DFT results

monoclinic C12H15NO5S (P2_1); r2SCAN+rVV10; mean Bader basin volume (C) 9.3 Å³; mean Bader basin volume (H) 6.0 Å³; mean Bader basin volume (O) 16.2 Å³; mean Bader basin volume (N) 13.8 Å³; mean Bader basin volume (S) 5.4 Å³
HfZrTiNb (P4mm); r2SCAN meta-GGA; mean Bader basin volume (Hf) 23.6 Å³; mean Bader basin volume (Zr) 19.3 Å³; mean Bader basin volume (Ti) 13.8 Å³; mean Bader basin volume (Nb) 24.5 Å³
rhombohedral calcium bismuth telluride (CaBi2Te4) (R-3m); r2SCAN+rVV10; mean Bader basin volume (Ca) 14.8 Å³; mean Bader basin volume (Bi) 27.1 Å³; mean Bader basin volume (Te) 43.0 Å³
orthorhombic Ba2Au3Ga5 intermetallic (Ibam); r2SCAN meta-GGA; mean Bader basin volume (Ba) 25.5 Å³; mean Bader basin volume (Au) 27.1 Å³; mean Bader basin volume (Ga) 18.8 Å³
cubic francium silver iridium fluoride (Fr2AgIrF6) (Fm-3m); r2SCAN meta-GGA; mean Bader basin volume (Fr) 34.3 Å³; mean Bader basin volume (Ag) 18.7 Å³; mean Bader basin volume (Ir) 13.7 Å³; mean Bader basin volume (F) 13.4 Å³
orthorhombic strontium calcium zinc phosphide (SrCaZnP2) (Cmc2_1); r2SCAN meta-GGA; mean Bader basin volume (Sr) 19.4 Å³; mean Bader basin volume (Ca) 15.0 Å³; mean Bader basin volume (Zn) 16.7 Å³; mean Bader basin volume (P) 35.7 Å³
monoclinic titanium gold carbide (Ti3AuC) (P2_1/m); r2SCAN meta-GGA; mean Bader basin volume (Ti) 11.3 Å³; mean Bader basin volume (Au) 25.0 Å³; mean Bader basin volume (C) 13.3 Å³
monoclinic Sc4FePd intermetallic (C2/c); r2SCAN meta-GGA; mean Bader basin volume (Sc) 14.5 Å³; mean Bader basin volume (Fe) 27.1 Å³; mean Bader basin volume (Pd) 37.0 Å³